Calculated properties

Task: estimate the PBE+D3(BJ) result for β-anhydrous magnesium chloride.
Answer: incompressibility 22 GPa

Q: What does MACE-MPA-0 (machine-learned potential) give for a Sn-for-Li substitution in Heusler LiAg2In (space group Fm-3m) (1 out of 8)?
A: The substitution energy is 1.1 eV.

Task: estimate the WC result for a (10-10)-oriented film of Re3Co (around 9 angstroms thick, outermost rhenium swapped out for tungsten).
Answer: density of states within about 0.2 eV of the Fermi energy 1.095 states/eV per atom

Q: What does DFT-PBEsol give for cubic diindium trioxide?
A: The formation energy per atom is -1.6 eV atom⁻¹.
As measured, it has a formation enthalpy of -222.47 kcal/mol (298 K).

Task: estimate the DFT-PBE result for Ti2NbN3 (space group I4/mmm).
Answer: a-axis lattice constant 3.054 Å and lattice parameter c 12.91 Å

Q: What does HSE06@PBE give for the (11-20) surface of 4H-zinc monosulfide (3.8 Å thick)?
A: The calculated minimum direct energy gap is 4.194 eV.
Experimentally, bulk ZnS (4H, P63mc) has a band gap of 3.85 eV.

Task: estimate the DFT-PBEsol result for the (11-20) surface of Li2HCl (space group R-3m) (15.0 Å film).
Answer: γ_surf 0.3 J/m2

Task: estimate the PBE+D3(BJ) result for a neutral S vacancy (site 2 of 3) in Mo2S3Te (space group P3m1) (24-atom cell, from the pure elements).
Answer: defect formation enthalpy ΔH_f 3.5 eV

Q: What does DFT (LDA) give for Pb2NbTiO6 (space group P4/mmm)?
A: The a-axis lattice constant is 3.951 Å and the lattice parameter c is 7.884 Å.

Q: What does DFT (r2SCAN) give for the (010) surface of HfVO4 (space group Cmmm) (13.2 Å thick)?
A: The γ_surf is 0.8 J/m2.

Q: What does DFT-PBEsol give for the (100) surface of PdAg2 (space group C2/m) (4.6 Å film)?
A: The γ_surf is 1.2 J/m2.

Q: What does DFT (r2SCAN) give for a neutral W-site vacancy in WMoO6 (space group P4mm) (32-atom host supercell)?
A: The max. atomic spin moment m_s is 1.681 μ_B.

Task: estimate the B3LYP+D4 result for RbCOF3 (space group P21/c).
Answer: calculated maximum bandgap in the neighbourhood of the Fermi energy 8.501 eV and calculated highest occupied to lowest unoccupied eigenvalue gap 8.501 eV

Q: What does DFT-PBE give for the (10-10) surface of NbMnGe (space group P-62m) (11.0 Å film)?
A: The net magnetization is 0.5 μB/atom.

Q: What does MACE-MPA-0 (machine-learned potential) give for MnNbC2 (space group P63/mmc)?
A: The formation energy per atom is 0.0 eV atom⁻¹.

Q: What does PW91 give for the (11-20) surface of WC-type NbN (space group P-6m2) (4.4 Å film) (remark: doubtful: it includes the strain energy of another functional's geometry)?
A: The γ_surf is 3.1 J/m2.